Calculated properties

r²SCAN with spin–orbit coupling predicts that hole carriers in BaZr(AsO4)2 (space group C2/m) has a thermoelectric power at 600 K and a carrier density of 1e+18 cm⁻³ of 794 μV/K, a thermoelectric power at 600 K and a carrier density of 1e+19 cm⁻³ of 596 μV/K, a thermoelectric power at 600 K and a carrier density of 1e+20 cm⁻³ of 398 μV/K and a thermoelectric power at 600 K and a carrier density of 1e+21 cm⁻³ of 202 μV/K.